Calculated properties

Task: estimate the r2SCAN+rVV10 result for MoO2Cl2 adsorbed on a full inhibitor layer of (dimethylamino)trimethylsilane (bound by SiMe3(NMe2) + F* → C2H6N* + SiC3H9F; 2.5 per nm²), less one molecule per cell, on a-HfO₂ with 6.7 F/nm² (slab cell with a surface area of 1.19 nm²) (remark: one patch of a glass that a learned potential made; the slab has a lower form).
Answer: shortest Mo–F distance between the molecule and the surface (Mo in the molecule, F in the surface) 2.17 angstrom, shortest O–Hf distance between the molecule and the surface (O in the molecule, Hf in the surface) 2.19 angstrom, height of the precursor's Mo relative to the undisturbed layer's topmost non-H atom 0.4 angstrom and net charge of the adsorbed molecule by Bader charge analysis -0.01 e